DFT results

The reaction Ru(EtCp)(dmpd) → Ru(dmpd)* + EtCp* (Ru(EtCp)(dmpd) = (2,4-dimethylpentadienyl)(ethylcyclopentadienyl)ruthenium) at a full inhibitor layer of butylphosphonic acid (bound by BuPO3H2 → PC4H10O3* + ½ H2; 5.6 per nm²) on clean TiN (100) facet (supercell area 1.78 nm², p_gas = 10 Pa) was studied in transition-state theory on r2SCAN+rVV10 (remark: not checked against measurements; a surface atom is drawn up, over an unknown barrier; from a constrained structure, not a true saddle; its electronic state is in doubt; the final products' energy is unknown; with estimated vibrations), where its log₁₀ of the net reaction rate per surface site (s⁻¹) at 150 °C, side reactions ignored equals -129.0, its log₁₀ of the net reaction rate per surface site (s⁻¹) at 250 °C, side reactions ignored equals -104.6 and its log₁₀ of the net reaction rate per surface site (s⁻¹) at 350 °C, side reactions ignored equals -88.0. Within transition-state theory on ωB97M-V//r2SCAN+rVV10, the reaction [C2H5O]* + MoO2Cl2 → Cl* + [C2H5O]MoO2Cl at a full inhibitor layer of ethanol (bound by EtOH + OH* → C2H5O* + H2O; 4.5 per nm²) on hydroxylated monoclinic ZrO2 (-111) surface with a bridging OH density of 4.5 nm⁻² (supercell area 1.33 nm², p_gas = 10 Pa) (remark: not checked against measurements; no saddle was found; other bonds change too; the products lie above the transition state; with estimated vibrations) is found to have a log₁₀ of the net reaction rate per surface site (s⁻¹) at 250 °C, side reactions ignored of 0.1, a log₁₀ of the net reaction rate per surface site (s⁻¹) at 400 °C, side reactions ignored of 4.0 and a log₁₀ of the net reaction rate per surface site (s⁻¹) at 550 °C, side reactions ignored of 4.1. Within transition-state theory on r2SCAN+rVV10, the reaction [C2H3O2]* + Ru(tmm)(CO)3 → [C2H3O2]Ru(tmm)(CO)2* + CO (Ru(tmm)(CO)3 = tricarbonyl(trimethylenemethane)ruthenium) at a full inhibitor layer of acetic acid (bound by AcOH + OH* → C2H3O2* + H2O; 4.1 per nm²), less one molecule per cell, on amorphous TiO2 surface bearing 4.1 OH groups per nm² (supercell area 1.46 nm², p_gas = 10 Pa) (remark: not checked against measurements; an unconfirmed saddle; one patch of a glass that a learned potential made; with estimated vibrations) is found to have a log₁₀ of the net reaction rate per surface site (s⁻¹) at 150 °C, side reactions ignored of -16.3, a log₁₀ of the net reaction rate per surface site (s⁻¹) at 250 °C, side reactions ignored of -13.4 and a log₁₀ of the net reaction rate per surface site (s⁻¹) at 350 °C, side reactions ignored of -11.4. Within transition-state theory on rev-vdW-DF2//r2SCAN+rVV10, the reaction C3H9Si* + H2O → C3H10Si + OH* at a full inhibitor layer of (dimethylamino)trimethylsilane (bound by SiMe3(NMe2) → SiC3H9* + C2H6N*; 1.3 per nm²) on bare C54-TiSi2(001) (1.57 nm² cell, gas at 10 Pa) (remark: r2SCAN+rVV10 missed its lab check on layers' densities and losses; the slab has a lower form; with estimated vibrations) is found to have a log₁₀ of the net reaction rate per surface site (s⁻¹) at 150 °C, side reactions ignored of 2.9, a log₁₀ of the net reaction rate per surface site (s⁻¹) at 250 °C, side reactions ignored of 2.5, a log₁₀ of the net reaction rate per surface site (s⁻¹) at 350 °C, side reactions ignored of 2.3 and a log₁₀ of the net reaction rate per surface site (s⁻¹) at 450 °C, side reactions ignored of 2.2. Within transition-state theory on rev-vdW-DF2//r2SCAN+rVV10, the reaction O-H* + CoCp2 → O-Co(C5H5)* + CpH (CoCp2 = bis(cyclopentadienyl)cobalt) at a full inhibitor layer of (dimethylamino)trimethylsilane (bound by SiMe3(NMe2) + H* → SiC3H9* + C2H7N; 2.8 per nm²) on amorphous SiO2 surface bearing 4.1 OH groups per nm² (supercell area 1.45 nm², p_gas = 10 Pa) (remark: not checked against measurements; a higher saddle may lie on the way; a spectator ligand has slipped on or left its metal; from a constrained structure, not a true saddle; one patch of a glass that a learned potential made; the slab has a lower form; with estimated vibrations) is found to have a log₁₀ of the net reaction rate per surface site (s⁻¹) at 150 °C, side reactions ignored of -32.7, a log₁₀ of the net reaction rate per surface site (s⁻¹) at 250 °C, side reactions ignored of -26.5 and a log₁₀ of the net reaction rate per surface site (s⁻¹) at 350 °C, side reactions ignored of -22.3. Within transition-state theory on optB88-vdW//r2SCAN+rVV10, the reaction [C2F3O2]* + Ru(EtCp)2 → EtCp* + [C2F3O2]Ru(EtCp)* (Ru(EtCp)2 = bis(ethylcyclopentadienyl)ruthenium) at a full inhibitor layer of CF3COOH (bound by CF3COOH → C2O2F3* + ½ H2; 6.3 per nm²) on bare ruthenium(0001) (supercell area 1.57 nm², p_gas = 10 Pa) (remark: not checked against measurements; a structure isn't fully relaxed; a surface atom is drawn up, over an unknown barrier; from a constrained structure, not a true saddle; its electronic state is in doubt; the final products' energy is unknown; with estimated vibrations) is found to have a log₁₀ of the net reaction rate per surface site (s⁻¹) at 150 °C, side reactions ignored of -99.9, a log₁₀ of the net reaction rate per surface site (s⁻¹) at 250 °C, side reactions ignored of -81.2 and a log₁₀ of the net reaction rate per surface site (s⁻¹) at 350 °C, side reactions ignored of -68.3. The reaction HfCl4 → HfCl3* + Cl* at a full inhibitor layer of butanethiol (bound by BuSH + OH* → C4H9S* + H2O; 5.2 per nm²), less one molecule per cell, on amorphous InGaZnO4 surface bearing 6.9 OH groups per nm² (supercell area 1.16 nm², p_gas = 10 Pa) was studied in transition-state theory on HSE06-D3(BJ)//r2SCAN+rVV10 (remark: not checked against measurements; from a constrained structure, not a true saddle; one patch of a glass that a learned potential made; the slab has a lower form; the top may be a constrained point on the way into the layer; with estimated vibrations), where its log₁₀ of the net reaction rate per surface site (s⁻¹) at 150 °C, side reactions ignored equals 3.9, its log₁₀ of the net reaction rate per surface site (s⁻¹) at 250 °C, side reactions ignored equals 3.2 and its log₁₀ of the net reaction rate per surface site (s⁻¹) at 350 °C, side reactions ignored equals 2.3. Within transition-state theory on ωB97M-V//r2SCAN+rVV10, the reaction HfCpCl3 → Hf(C5H5)Cl2* + Cl* (HfCpCl3 = trichloro(cyclopentadienyl)hafnium) on amorphous Ta2O5 with 4.7 OH per nm² (1.27 nm² cell, gas at 10 Pa) (remark: r2SCAN+rVV10 missed its lab check on sticking probabilities; includes a surface proton's move; one patch of a glass that a learned potential made; the product can fall back, so it assumes a further step that takes 1 s; the saddle may be that of another motion; the slab has a lower form) is found to have a log₁₀ of the net reaction rate per surface site (s⁻¹) at 150 °C, side reactions ignored of -2.0, a log₁₀ of the net reaction rate per surface site (s⁻¹) at 250 °C, side reactions ignored of -1.5, a log₁₀ of the net reaction rate per surface site (s⁻¹) at 350 °C, side reactions ignored of -1.2 and a log₁₀ of the net reaction rate per surface site (s⁻¹) at 450 °C, side reactions ignored of -2.1. Within transition-state theory on HSE06-D3(BJ)//r2SCAN+rVV10, the reaction Ru(tmm)(CO)3 → Ru(tmm)(CO)2* + CO (Ru(tmm)(CO)3 = tricarbonyl(trimethylenemethane)ruthenium) at a full inhibitor layer of butanal (bound by butanal → C4H8O*; 0.9 per nm²) on amorphous Si3N4 with 4.3 NH2 and 4.3 NH per nm² (1.16 nm² cell, gas at 10 Pa) (remark: not checked against measurements; an unconfirmed saddle; its edge-sharing tetrahedra may be unusually reactive; one patch of a glass that a learned potential made; the slab has a lower form; with estimated vibrations) is found to have a log₁₀ of the net reaction rate per surface site (s⁻¹) at 150 °C, side reactions ignored of -11.8, a log₁₀ of the net reaction rate per surface site (s⁻¹) at 250 °C, side reactions ignored of -9.6 and a log₁₀ of the net reaction rate per surface site (s⁻¹) at 350 °C, side reactions ignored of -8.1. Within transition-state theory on rev-vdW-DF2//r2SCAN+rVV10, the reaction O-[C3H9Si]* + MoCl5 → O-MoCl4* + [C3H9Si]Cl at a full inhibitor layer of (dimethylamino)trimethylsilane (bound by SiMe3(NMe2) + H* → SiC3H9* + C2H7N; 2.8 per nm²) on Cu2O(100) surface bearing 5.6 bridging OH groups per nm², representing the native oxide of copper (supercell area 1.43 nm², p_gas = 10 Pa) (remark: not checked against measurements; an unconfirmed saddle; its electronic state is in doubt; the adsorbed precursor is ionized, so this holds only at about one per cell; with estimated vibrations) is found to have a log₁₀ of the net reaction rate per surface site (s⁻¹) at 250 °C, side reactions ignored of -21.6, a log₁₀ of the net reaction rate per surface site (s⁻¹) at 400 °C, side reactions ignored of -16.7 and a log₁₀ of the net reaction rate per surface site (s⁻¹) at 550 °C, side reactions ignored of -13.6. The reaction Ru(tmm)(CO)3 → Ru(tmm)(CO)2* + CO* (Ru(tmm)(CO)3 = tricarbonyl(trimethylenemethane)ruthenium) at a full inhibitor layer of butylphosphonic acid (bound by BuPO3H2 → PC4H10O3* + ½ H2; 5.4 per nm²) on bare copper(111) (supercell area 1.48 nm², p_gas = 10 Pa) was studied in transition-state theory on optB88-vdW//r2SCAN+rVV10 (remark: not checked against measurements; a higher saddle may lie on the way; a product has no bond to the surface, and might desorb; a surface atom is drawn up, over an unknown barrier; an unconfirmed saddle; the inhibitors move aside, over an unknown barrier; the product can fall back, so it assumes a further step that takes 1 s; with estimated vibrations), where its log₁₀ of the net reaction rate per surface site (s⁻¹) at 150 °C, side reactions ignored equals -36.6, its log₁₀ of the net reaction rate per surface site (s⁻¹) at 250 °C, side reactions ignored equals -32.1 and its log₁₀ of the net reaction rate per surface site (s⁻¹) at 350 °C, side reactions ignored equals -29.1. The reaction MoCl5 → MoCl4* + Cl* at a full inhibitor layer of methanethiol (bound by MeSH → CH3S* + ½ H2; 7.8 per nm²), less one molecule per cell, on bare molybdenum(110) (supercell area 1.54 nm², p_gas = 10 Pa) was studied in transition-state theory on optB88-vdW//r2SCAN+rVV10 (remark: not checked against measurements; each molecule is taken to wait as the bound ion; from a constrained structure, not a true saddle; the adsorbed precursor is ionized, so this holds only at about one per cell; the inhibitors move aside, over an unknown barrier; the product can fall back, so it assumes a further step that takes 1 s; with estimated vibrations), where its log₁₀ of the net reaction rate per surface site (s⁻¹) at 250 °C, side reactions ignored equals -10.8, its log₁₀ of the net reaction rate per surface site (s⁻¹) at 400 °C, side reactions ignored equals -8.7 and its log₁₀ of the net reaction rate per surface site (s⁻¹) at 550 °C, side reactions ignored equals -7.4. Within transition-state theory on r2SCAN+rVV10, the reaction MoCl5 → MoCl4* + Cl* at a full inhibitor layer of ethanol (bound by EtOH + OH* → C2H5O* + H2O; 5.4 per nm²), less one molecule per cell, on amorphous Al2O3 surface bearing 7.2 OH groups per nm² (supercell area 1.11 nm², p_gas = 10 Pa) (remark: not checked against measurements; a surface atom is drawn up, over an unknown barrier; from a constrained structure, not a true saddle; one patch of a glass that a learned potential made; the product can fall back, so it assumes a further step that takes 1 s; the slab has a lower form; the true top may be higher; with estimated vibrations) is found to have a log₁₀ of the net reaction rate per surface site (s⁻¹) at 250 °C, side reactions ignored of -15.5, a log₁₀ of the net reaction rate per surface site (s⁻¹) at 400 °C, side reactions ignored of -15.1 and a log₁₀ of the net reaction rate per surface site (s⁻¹) at 550 °C, side reactions ignored of -14.9. Within transition-state theory on r2SCAN+rVV10, the reaction EtSH → SEt* + H* (by S-H scission; EtSH = ethanethiol) on bare tungsten(110) (supercell area 1.13 nm², p_gas = 10 Pa) (remark: this method missed its lab check on sticking probabilities; an upper limit; no saddle was found) is found to have a log₁₀ of the net reaction rate per surface site (s⁻¹) at 150 °C, side reactions ignored of 4.5, a log₁₀ of the net reaction rate per surface site (s⁻¹) at 250 °C, side reactions ignored of 4.5, a log₁₀ of the net reaction rate per surface site (s⁻¹) at 350 °C, side reactions ignored of 4.4 and a log₁₀ of the net reaction rate per surface site (s⁻¹) at 450 °C, side reactions ignored of 4.4. The reaction O-H* + Hf(NMe2)4 → O-Hf(NMe2)3* + HNMe2 (Hf(NMe2)4 = tetrakis(dimethylamido)hafnium) at a full inhibitor layer of butylphosphonic acid (bound by BuPO3H2 + OH* → PC4H10O3* + H2O; 3.3 per nm²) on amorphous HfO2 surface bearing 6.7 OH groups per nm² (supercell area 1.19 nm², p_gas = 10 Pa) was studied in transition-state theory on optB88-vdW//r2SCAN+rVV10 (remark: not checked against measurements; from a constrained structure, not a true saddle; one patch of a glass that a learned potential made; with estimated vibrations), where its log₁₀ of the net reaction rate per surface site (s⁻¹) at 150 °C, side reactions ignored equals -22.9, its log₁₀ of the net reaction rate per surface site (s⁻¹) at 250 °C, side reactions ignored equals -19.9 and its log₁₀ of the net reaction rate per surface site (s⁻¹) at 350 °C, side reactions ignored equals -17.8. Within transition-state theory on r2SCAN+rVV10, the reaction [C6H5N]H* + MoCl5 → [C6H5N]MoCl4* + HCl at a full inhibitor layer of aniline (bound by aniline + OH* → C6H6N* + H2O; 3.6 per nm²) on wurtzite-structure (B4) CoO(0001) with 5.7 bridging OH per nm², standing in for the native oxide of cobalt (supercell area 1.40 nm², p_gas = 10 Pa) (remark: not checked against measurements; from a constrained structure, not a true saddle; its electronic state is in doubt; the adsorbed precursor is ionized, so this holds only at about one per cell; the separated products may be too high; with estimated vibrations) is found to have a log₁₀ of the net reaction rate per surface site (s⁻¹) at 250 °C, side reactions ignored of -1.2, a log₁₀ of the net reaction rate per surface site (s⁻¹) at 400 °C, side reactions ignored of 2.1 and a log₁₀ of the net reaction rate per surface site (s⁻¹) at 550 °C, side reactions ignored of 2.7. Within transition-state theory on HSE06-D3(BJ)//r2SCAN+rVV10, the reaction O-H* + Ru(C6H6)(chd) → O-Ru(chd)(C6H6·H)* (Ru(C6H6)(chd) = (benzene)(1,3-cyclohexadiene)ruthenium) on OH-terminated a-WO3 (4.1 OH/nm²) as a model for tungsten native oxide (supercell area 1.46 nm², p_gas = 10 Pa) (remark: r2SCAN+rVV10 missed its lab check on sticking probabilities; a lower path may exist; one patch of a glass that a learned potential made; the product can fall back, so it assumes a further step that takes 1 s; with estimated vibrations) is found to have a log₁₀ of the net reaction rate per surface site (s⁻¹) at 150 °C, side reactions ignored of -6.4, a log₁₀ of the net reaction rate per surface site (s⁻¹) at 250 °C, side reactions ignored of -8.1, a log₁₀ of the net reaction rate per surface site (s⁻¹) at 350 °C, side reactions ignored of -9.3 and a log₁₀ of the net reaction rate per surface site (s⁻¹) at 450 °C, side reactions ignored of -10.1. Within transition-state theory on rev-vdW-DF2//r2SCAN+rVV10, the reaction O-H* + Hf(NMe2)4 → O-Hf(NMe2)3* + HNMe2 (Hf(NMe2)4 = tetrakis(dimethylamido)hafnium) at a full inhibitor layer of (dimethylamino)trimethylsilane (bound by SiMe3(NMe2) + H* → SiC3H9* + C2H7N; 2.7 per nm²), less one molecule per cell, on amorphous MoO3 with 4.1 × 10¹⁴ OH/cm² (model of Mo native oxide) (supercell area 1.46 nm², p_gas = 10 Pa) (remark: not checked against measurements; from a constrained structure, not a true saddle; its electronic state is in doubt; one patch of a glass that a learned potential made; the true top may be higher; with estimated vibrations) is found to have a log₁₀ of the net reaction rate per surface site (s⁻¹) at 150 °C, side reactions ignored of -0.1, a log₁₀ of the net reaction rate per surface site (s⁻¹) at 250 °C, side reactions ignored of -0.8 and a log₁₀ of the net reaction rate per surface site (s⁻¹) at 350 °C, side reactions ignored of -1.2. The reaction Hf(NMe2)4 → Hf(NMe2)3* + NMe2* (Hf(NMe2)4 = tetrakis(dimethylamido)hafnium) at a full inhibitor layer of aniline (bound by aniline → C6H6N* + ½ H2; 2.0 per nm²) on bare cobalt(0001) (supercell area 1.47 nm², p_gas = 10 Pa) was studied in transition-state theory on optB88-vdW//r2SCAN+rVV10 (remark: not checked against measurements; the inhibitors move aside, over an unknown barrier; the product can fall back, so it assumes a further step that takes 1 s; with estimated vibrations), where its log₁₀ of the net reaction rate per surface site (s⁻¹) at 150 °C, side reactions ignored equals -9.2, its log₁₀ of the net reaction rate per surface site (s⁻¹) at 250 °C, side reactions ignored equals -11.0 and its log₁₀ of the net reaction rate per surface site (s⁻¹) at 350 °C, side reactions ignored equals -12.2.